Calculated properties

At the HSE06+D3 level, ordered GaTe0.5S0.5 in R3m (ε_[1-100] = -2%, uniaxial) shows a calculated band gap of 1.32 eV. According to MVS, PdGeO3 in C2/m has a calculated band gap of 0.76 eV. At the HSE06+D3 level, C5H6N2O4 in P-1 (biaxially strained by +1% in the (010) plane) shows a calculated band gap of 4.96 eV. According to PBEsol+DMFT, WV3O8 in Immm has a calculated band gap of 0.00 eV.